Computed values

## monoclinic TiSn$_{2}$Pt$_{2}$Se$_{10}$ (space group C2/m, #12)
r2SCAN+D3(BJ) results
volume: 23.8 Å³ per atom

## CSe2 (space group P42/mnm), at 1.5 GPa
r2SCAN+D3(BJ) results
volume: 26.1 Å³ per atom